- Al₂Pt₃ (I4/mmm, tetragonal): r2SCAN colour CIELAB (L*) 77, colour CIELAB (a*) 6, colour CIELAB (b*) 12, colour CIELAB (C*) 14
- MnCdNa₂Br₆ (R3, rhombohedral): HSE06 calculated least direct gap 3.49 eV